Calculated properties

| compound | space group | functional | volume [Å³/atom] |
|---|---|---|---|
| MnFeNi₂ | #119 | MACE-MPA-0 (machine-learned potential) | 11.6 |
| Al₂CS | #166 | PBE | 12.3 |